ScTa0.65Nb0.35O4 in #13, random substitutional alloy
functional: HSE
band gap from the valence band maximum to the conduction band edge near k = (0.44, 0, 0.47): 5.48 eV
band gap from the valence band maximum to the conduction band edge near k = (0.33, 0, 0.37): 5.51 eV
band gap from the valence band maximum to the conduction band edge near k = (0.49, 0.5, 0.25): 5.55 eV
band gap from the valence band maximum to the conduction band edge near k = (0, 0.5, 0.33): 5.57 eV
band gap from the valence band maximum to the conduction band edge near k = (0.07, 0, −0.35): 5.63 eV
band gap from the valence band maximum to the conduction band edge near k = (0.37, 0, 0.05): 5.65 eV

ZnSiP0.5As1.5 in #122, random substitutional alloy
functional: HSE
band gap from the valence band maximum to the conduction band edge near k = (0.07, 0, 1): 1.95 eV
energy gap to the conduction band edge at the zone-boundary point k = (0.5, 0.5, 0): 2.17 eV

InP0.25V0.75O4 in #63, random substitutional alloy
functional: HSE
band gap from the valence band maximum to the conduction band edge near k = (0.2, 1, 0): 4.79 eV
band gap to the lowest conduction state at the zone centre (Γ): 4.99 eV
band gap from the valence band maximum to the conduction band edge near k = (0, 0, 0.25): 5.08 eV

Zn2MoO4(Se0.7Te0.3O3) in #4, random substitutional alloy
functional: HSE
energy gap to the conduction band edge at the zone-boundary point k = (0, 0.5, 0.5): 5.12 eV